crystal; space group; system; theory; cell volume per atom [Å³/atom]
tetragonal SiGe; I-4m2; -; GFN1-xTB (tight binding); 17.9
HfTi3O8; C2/m; +1.5% biaxial strain in the (100) plane; PBEsol; 10.9
orthorhombic BeCd2O3; Imm2; -; MACE-MPA-0 (machine-learned potential); 12.8
trigonal InGa2N3; P3m1; +1.2% uniaxial strain parallel to [1-100]; MACE-MPA-0 (machine-learned potential); 13.1
Zr10SiAsSb6; P-31m; -1% uniaxial strain along [0001]; LDA; 20.0
orthorhombic LiBiZr2Se6; Pmm2; 0.5 GPa; LDA; 27.4
Co2Pd; P-3m1; +0.75% uniaxial strain along [0001]; PBE; 12.6
rhombohedral Pb2ZrSnO6; R3m; -1.5% uniaxial strain parallel to [0001]; PBE; 14.6